Calculated properties

According to HSEsol, MgZnHg2SeTe3 (Pmm2) has a calculated band gap of 1.00 eV.
According to r2SCAN+D3(BJ), the point defect P_Se in TaMo3S7Se (P3m1) (substitution level 1/4) has a substitution energy of 1.42 eV.
At the PBEsol+D3(BJ) level, the point defect F_O (site 5 of 5) in Li4TeO5 (P-1) (substitution level 1/20) (remark: doubtful: it includes the strain energy of another functional's geometry) shows a substitution energy of 0.06 eV.
According to DFT (PBEsol), Ti substituting for Zr in Zr6C2N (P-31m) (1 in 18) has a density of states within about 0.4 eV of the Fermi level of 0.808 states/eV per atom.
According to DFT (PBEsol), the point defect La_Sr in SrHgSn (Cmc21) (substitution level 1/8) has a density of states within about 0.4 eV of the Fermi level of 0.326 states/eV per atom.
At the evGW0@r2SCAN level, a 2D sheet of ordered ZrS1.75Se0.25 (Cm) (number of layers: 1) shows a calculated band gap of 2.70 eV.
In experiments on MnWO4 (P2/c), the ordered moment is 4.42 μB (for Mn). At the HSE06 hybrid DFT level, manganese tungstate (Cmcm) (remark: not the ground state) shows a calculated widest gap near the Fermi level of 3.731 eV, a calculated gap between filled and empty levels of 3.731 eV and a largest spin moment on one atom of 4.379 μB.
At the BEEF-vdW level, the (010) surface of Sc6BiSe3 (P21/m) (7.7 Å film) shows a work function of 3.60 eV.